Relaxed structures from a DFT study of H2O adsorbed on Mo(110) precovered with 8.9 Cl per nm²

They can include metastable forms and reference structures, such as a clean host or a free molecule. Learned potentials proposed many of the starting structures, and made any amorphous part.

A slab (Cl10H2Mo64O), relaxed in rev-vdW-DF2 with the first 32 atoms held:
77
Lattice="10.9074 0 0 -3.6358 10.2836 0 0 0 25" pbc="T T F"
Mo 0 0 6
Mo 2.727 0 6
Mo 5.454 0 6
Mo 8.181 0 6
Mo -0.909 2.571 6
Mo 1.818 2.571 6
Mo 4.545 2.571 6
Mo 7.272 2.571 6
Mo -1.818 5.142 6
Mo 0.909 5.142 6
Mo 3.636 5.142 6
Mo 6.363 5.142 6
Mo -2.727 7.713 6
Mo 0 7.713 6
Mo 2.727 7.713 6
Mo 5.454 7.713 6
Mo 0.909 1.285 8.226
Mo 3.636 1.285 8.226
Mo 6.363 1.285 8.226
Mo 9.089 1.285 8.226
Mo 0 3.856 8.226
Mo 2.727 3.856 8.226
Mo 5.454 3.856 8.226
Mo 8.181 3.856 8.226
Mo -0.909 6.427 8.226
Mo 1.818 6.427 8.226
Mo 4.545 6.427 8.226
Mo 7.272 6.427 8.226
Mo -1.818 8.998 8.226
Mo 0.909 8.998 8.226
Mo 3.636 8.998 8.226
Mo 6.363 8.998 8.226
Mo 8.165 -0.001 10.429
Mo 10.895 0.01 10.444
Mo -0.913 2.587 10.427
Mo 1.816 2.571 10.439
Mo 3.623 5.151 10.396
Mo 0.016 7.701 10.417
Mo 5.453 7.714 10.44
Mo 2.729 0.009 10.489
Mo 5.455 0.006 10.477
Mo 4.564 2.547 10.502
Mo 7.287 2.56 10.52
Mo 6.392 5.132 10.502
Mo 9.085 5.139 10.477
Mo 0.923 5.165 10.468
Mo 2.709 7.691 10.466
Mo 8.172 7.708 10.489
Mo -0.033 3.805 12.501
Mo 3.673 9.044 12.5
Mo 0.875 1.24 12.649
Mo 3.614 1.303 12.621
Mo 9.089 1.287 12.636
Mo 2.765 3.891 12.647
Mo 5.405 3.891 12.551
Mo 4.525 6.381 12.646
Mo 7.248 6.442 12.621
Mo -1.766 8.961 12.564
Mo 1.821 6.425 12.662
Mo -0.904 6.472 12.673
Mo 0.868 8.978 12.673
Mo 6.395 9.046 12.656
Mo 6.409 1.261 12.87
Mo 8.22 3.82 12.871
Cl 2.301 2.313 14.537
Cl 5.861 7.345 14.533
Cl 7.892 0.09 14.582
Cl 4.732 0.305 14.599
Cl 9.82 2.811 14.596
Cl 3.128 5.502 14.607
Cl 8.561 5.722 14.601
Cl 0.559 7.318 14.621
Cl -2.869 9.751 14.632
Cl 6.439 3.16 14.656
H 6.658 9.563 16.795
O 5.875 9.582 17.372
H 6.211 9.327 18.246

A slab (Cl10H2Mo64O), relaxed in rev-vdW-DF2 with the first 32 atoms held:
77
Lattice="10.9074 0 0 -3.6358 10.2836 0 0 0 25" pbc="T T F"
Mo 0 0 6
Mo 2.727 0 6
Mo 5.454 0 6
Mo 8.181 0 6
Mo -0.909 2.571 6
Mo 1.818 2.571 6
Mo 4.545 2.571 6
Mo 7.272 2.571 6
Mo -1.818 5.142 6
Mo 0.909 5.142 6
Mo 3.636 5.142 6
Mo 6.363 5.142 6
Mo -2.727 7.713 6
Mo 0 7.713 6
Mo 2.727 7.713 6
Mo 5.454 7.713 6
Mo 0.909 1.285 8.226
Mo 3.636 1.285 8.226
Mo 6.363 1.285 8.226
Mo 9.089 1.285 8.226
Mo 0 3.856 8.226
Mo 2.727 3.856 8.226
Mo 5.454 3.856 8.226
Mo 8.181 3.856 8.226
Mo -0.909 6.427 8.226
Mo 1.818 6.427 8.226
Mo 4.545 6.427 8.226
Mo 7.272 6.427 8.226
Mo -1.818 8.998 8.226
Mo 0.909 8.998 8.226
Mo 3.636 8.998 8.226
Mo 6.363 8.998 8.226
Mo 10.894 0.009 10.447
Mo -0.913 2.585 10.429
Mo 1.817 2.574 10.44
Mo 3.623 5.152 10.397
Mo 0.016 7.702 10.416
Mo 5.451 7.712 10.439
Mo 4.528 10.279 10.424
Mo 2.724 0.012 10.492
Mo 5.454 0.006 10.477
Mo 4.564 2.547 10.503
Mo 7.287 2.559 10.518
Mo 6.393 5.131 10.503
Mo 9.085 5.139 10.479
Mo 0.923 5.167 10.465
Mo 2.708 7.692 10.465
Mo 8.171 7.709 10.491
Mo -0.028 3.806 12.498
Mo 3.675 9.045 12.499
Mo 3.612 1.304 12.619
Mo 9.079 1.282 12.63
Mo 2.761 3.891 12.644
Mo 5.404 3.892 12.551
Mo 4.528 6.389 12.639
Mo 7.25 6.441 12.622
Mo -1.765 8.959 12.565
Mo 0.868 1.242 12.671
Mo 1.825 6.425 12.661
Mo -0.903 6.474 12.673
Mo 0.868 8.98 12.67
Mo 6.394 9.047 12.659
Mo 6.407 1.264 12.872
Mo 8.216 3.814 12.87
Cl 2.307 2.312 14.537
Cl 5.865 7.336 14.541
Cl 7.891 0.082 14.596
Cl 4.731 0.305 14.597
Cl 9.821 2.788 14.569
Cl 3.13 5.502 14.627
Cl 8.57 5.71 14.592
Cl 0.56 7.324 14.623
Cl -2.892 9.759 14.61
Cl 6.438 3.161 14.659
H 1.238 5.012 16.338
O 0.565 4.484 16.804
H 0.403 4.973 17.628

A slab (Cl10H2Mo64O), relaxed in rev-vdW-DF2 with the first 32 atoms held:
77
Lattice="10.9074 0 0 -3.6358 10.2836 0 0 0 25" pbc="T T F"
Mo 0 0 6
Mo 2.727 0 6
Mo 5.454 0 6
Mo 8.181 0 6
Mo -0.909 2.571 6
Mo 1.818 2.571 6
Mo 4.545 2.571 6
Mo 7.272 2.571 6
Mo -1.818 5.142 6
Mo 0.909 5.142 6
Mo 3.636 5.142 6
Mo 6.363 5.142 6
Mo -2.727 7.713 6
Mo 0 7.713 6
Mo 2.727 7.713 6
Mo 5.454 7.713 6
Mo 0.909 1.285 8.226
Mo 3.636 1.285 8.226
Mo 6.363 1.285 8.226
Mo 9.089 1.285 8.226
Mo 0 3.856 8.226
Mo 2.727 3.856 8.226
Mo 5.454 3.856 8.226
Mo 8.181 3.856 8.226
Mo -0.909 6.427 8.226
Mo 1.818 6.427 8.226
Mo 4.545 6.427 8.226
Mo 7.272 6.427 8.226
Mo -1.818 8.998 8.226
Mo 0.909 8.998 8.226
Mo 3.636 8.998 8.226
Mo 6.363 8.998 8.226
Mo -0.892 2.572 10.428
Mo 7.284 2.562 10.443
Mo -1.816 5.141 10.438
Mo 3.62 5.153 10.416
Mo 0.013 7.703 10.395
Mo 1.82 10.282 10.438
Mo 4.55 10.269 10.43
Mo 2.707 0.025 10.503
Mo 10.894 0.01 10.517
Mo 1.817 2.565 10.477
Mo 4.545 2.561 10.491
Mo 6.372 5.146 10.49
Mo 0.926 5.162 10.469
Mo 2.713 7.689 10.467
Mo 5.459 7.715 10.477
Mo 8.15 7.723 10.503
Mo -0.038 3.809 12.5
Mo 3.667 9.049 12.501
Mo 3.659 1.267 12.619
Mo 9.096 1.283 12.622
Mo 5.4 3.894 12.565
Mo 7.295 6.412 12.62
Mo -0.891 6.476 12.646
Mo -1.769 8.963 12.551
Mo 0.872 8.965 12.645
Mo 6.401 1.329 12.661
Mo 8.151 3.805 12.653
Mo 2.77 3.876 12.675
Mo 1.815 6.429 12.661
Mo 4.54 6.382 12.673
Mo 0.86 1.311 12.876
Mo 6.324 9.035 12.876
Cl 4.967 0.259 14.536
Cl 8.684 5.511 14.536
Cl 2.541 2.266 14.593
Cl -0.623 2.493 14.617
Cl 6.533 3.094 14.608
Cl 3.076 5.537 14.622
Cl 5.981 7.135 14.598
Cl 0.508 7.353 14.607
Cl -2.805 9.692 14.649
Cl 4.719 10.046 14.599
H 0.241 1.638 16.916
O 0.818 1.162 17.538
H 0.638 1.573 18.398

A slab (Cl10H2Mo64O), relaxed in rev-vdW-DF2 with the first 32 atoms held:
77
Lattice="10.9074 0 0 -3.6358 10.2836 0 0 0 25" pbc="T T F"
Mo 0 0 6
Mo 2.727 0 6
Mo 5.454 0 6
Mo 8.181 0 6
Mo -0.909 2.571 6
Mo 1.818 2.571 6
Mo 4.545 2.571 6
Mo 7.272 2.571 6
Mo -1.818 5.142 6
Mo 0.909 5.142 6
Mo 3.636 5.142 6
Mo 6.363 5.142 6
Mo -2.727 7.713 6
Mo 0 7.713 6
Mo 2.727 7.713 6
Mo 5.454 7.713 6
Mo 0.909 1.285 8.226
Mo 3.636 1.285 8.226
Mo 6.363 1.285 8.226
Mo 9.089 1.285 8.226
Mo 0 3.856 8.226
Mo 2.727 3.856 8.226
Mo 5.454 3.856 8.226
Mo 8.181 3.856 8.226
Mo -0.909 6.427 8.226
Mo 1.818 6.427 8.226
Mo 4.545 6.427 8.226
Mo 7.272 6.427 8.226
Mo -1.818 8.998 8.226
Mo 0.909 8.998 8.226
Mo 3.636 8.998 8.226
Mo 6.363 8.998 8.226
Mo 2.726 0.015 10.383
Mo 6.348 5.138 10.382
Mo -2.716 7.706 10.393
Mo 5.466 0.01 10.47
Mo 1.786 2.582 10.492
Mo 4.544 2.572 10.457
Mo 7.267 2.557 10.469
Mo 10 2.56 10.48
Mo -1.804 5.149 10.456
Mo 0.892 5.154 10.47
Mo 3.614 5.168 10.492
Mo -0.003 7.698 10.455
Mo 2.737 7.715 10.48
Mo 5.46 7.703 10.488
Mo -3.625 10.281 10.488
Mo 4.551 10.28 10.526
Mo 3.533 1.326 12.594
Mo 8.137 3.773 12.556
Mo 2.661 3.903 12.641
Mo 5.379 3.938 12.594
Mo 7.177 6.228 12.586
Mo -1.015 6.503 12.593
Mo 6.482 8.913 12.578
Mo 0.973 9.068 12.557
Mo -1.662 9.153 12.586
Mo 9.111 1.206 12.672
Mo 0.886 1.359 12.748
Mo -0.045 3.856 12.704
Mo 4.469 6.423 12.748
Mo 1.802 6.47 12.704
Mo 3.719 9.004 12.673
Mo 6.327 1.31 12.844
Cl -2.629 7.643 14.331
Cl 4.84 2.362 14.469
Cl 2.283 0.292 14.621
Cl 7.906 2.364 14.578
Cl 5.939 5.463 14.622
Cl 0.105 5.709 14.591
Cl 5.428 9.66 14.642
Cl 2.225 9.755 14.578
Cl 0.072 2.494 14.867
O 2.646 3.914 14.881
Cl 3.128 6.812 14.866
H 1.81 3.515 15.234
H 2.744 4.835 15.235

A slab (Cl10H2Mo64O), relaxed in rev-vdW-DF2 with the first 32 atoms held:
77
Lattice="10.9074 0 0 -3.6358 10.2836 0 0 0 25" pbc="T T F"
Mo 0 0 6
Mo 2.727 0 6
Mo 5.454 0 6
Mo 8.181 0 6
Mo -0.909 2.571 6
Mo 1.818 2.571 6
Mo 4.545 2.571 6
Mo 7.272 2.571 6
Mo -1.818 5.142 6
Mo 0.909 5.142 6
Mo 3.636 5.142 6
Mo 6.363 5.142 6
Mo -2.727 7.713 6
Mo 0 7.713 6
Mo 2.727 7.713 6
Mo 5.454 7.713 6
Mo 0.909 1.285 8.226
Mo 3.636 1.285 8.226
Mo 6.363 1.285 8.226
Mo 9.089 1.285 8.226
Mo 0 3.856 8.226
Mo 2.727 3.856 8.226
Mo 5.454 3.856 8.226
Mo 8.181 3.856 8.226
Mo -0.909 6.427 8.226
Mo 1.818 6.427 8.226
Mo 4.545 6.427 8.226
Mo 7.272 6.427 8.226
Mo -1.818 8.998 8.226
Mo 0.909 8.998 8.226
Mo 3.636 8.998 8.226
Mo 6.363 8.998 8.226
Mo 10.894 0.009 10.445
Mo -0.913 2.586 10.427
Mo 1.816 2.571 10.439
Mo 3.623 5.151 10.397
Mo 0.016 7.701 10.417
Mo 5.453 7.714 10.439
Mo 4.529 10.283 10.428
Mo 2.729 0.009 10.489
Mo 5.455 0.006 10.477
Mo 4.564 2.547 10.503
Mo 7.287 2.56 10.52
Mo 6.392 5.132 10.503
Mo 9.084 5.139 10.477
Mo 0.924 5.165 10.466
Mo 2.71 7.691 10.466
Mo 8.172 7.708 10.489
Mo -0.03 3.805 12.5
Mo 3.675 9.044 12.499
Mo 3.614 1.303 12.621
Mo 9.09 1.287 12.635
Mo 2.763 3.889 12.647
Mo 5.405 3.891 12.552
Mo 4.526 6.382 12.647
Mo 7.247 6.443 12.621
Mo -1.765 8.961 12.563
Mo 0.877 1.241 12.653
Mo 1.821 6.425 12.66
Mo -0.903 6.471 12.673
Mo 0.869 8.978 12.673
Mo 6.394 9.046 12.655
Mo 6.411 1.261 12.87
Mo 8.22 3.821 12.87
Cl 2.303 2.31 14.541
Cl 5.861 7.342 14.541
Cl 7.895 0.086 14.585
Cl 4.734 0.304 14.599
Cl 9.821 2.814 14.585
Cl 3.127 5.501 14.606
Cl 8.562 5.721 14.599
Cl 0.559 7.318 14.621
Cl -2.872 9.742 14.631
Cl 6.441 3.158 14.655
H 10.522 0.313 16.756
O 9.881 0.776 17.323
H 10.159 0.56 18.228

A slab (Cl10Mo64), relaxed in rev-vdW-DF2 with the first 32 atoms held:
74
Lattice="10.9074 0 0 -3.6358 10.2836 0 0 0 25" pbc="T T F"
Mo 0 0 6
Mo 2.727 0 6
Mo 5.454 0 6
Mo 8.181 0 6
Mo -0.909 2.571 6
Mo 1.818 2.571 6
Mo 4.545 2.571 6
Mo 7.272 2.571 6
Mo -1.818 5.142 6
Mo 0.909 5.142 6
Mo 3.636 5.142 6
Mo 6.363 5.142 6
Mo -2.727 7.713 6
Mo 0 7.713 6
Mo 2.727 7.713 6
Mo 5.454 7.713 6
Mo 0.909 1.285 8.226
Mo 3.636 1.285 8.226
Mo 6.363 1.285 8.226
Mo 9.089 1.285 8.226
Mo 0 3.856 8.226
Mo 2.727 3.856 8.226
Mo 5.454 3.856 8.226
Mo 8.181 3.856 8.226
Mo -0.909 6.427 8.226
Mo 1.818 6.427 8.226
Mo 4.545 6.427 8.226
Mo 7.272 6.427 8.226
Mo -1.818 8.998 8.226
Mo 0.909 8.998 8.226
Mo 3.636 8.998 8.226
Mo 6.363 8.998 8.226
Mo 10.895 0.009 10.445
Mo -0.913 2.586 10.428
Mo 1.817 2.573 10.438
Mo 3.623 5.151 10.396
Mo 0.016 7.701 10.416
Mo 5.452 7.713 10.438
Mo 4.529 10.282 10.428
Mo 2.727 0.01 10.491
Mo 5.454 0.006 10.478
Mo 4.564 2.546 10.503
Mo 7.286 2.561 10.518
Mo 6.393 5.132 10.503
Mo 9.084 5.139 10.478
Mo 0.923 5.165 10.467
Mo 2.709 7.691 10.467
Mo 8.171 7.709 10.491
Mo -0.031 3.804 12.499
Mo 3.674 9.044 12.499
Mo 3.613 1.303 12.62
Mo 9.083 1.29 12.628
Mo 2.765 3.889 12.645
Mo 5.406 3.891 12.552
Mo 4.527 6.381 12.646
Mo 7.247 6.443 12.621
Mo -1.764 8.96 12.565
Mo 0.87 1.24 12.659
Mo 1.821 6.425 12.66
Mo -0.904 6.474 12.673
Mo 0.866 8.977 12.673
Mo 6.392 9.048 12.658
Mo 6.409 1.26 12.872
Mo 8.22 3.82 12.872
Cl 2.304 2.312 14.538
Cl 5.86 7.341 14.539
Cl 7.896 0.085 14.596
Cl 4.732 0.304 14.598
Cl 9.824 2.81 14.596
Cl 3.127 5.503 14.607
Cl 8.563 5.72 14.598
Cl 0.56 7.317 14.621
Cl -2.895 9.759 14.608
Cl 6.438 3.16 14.659
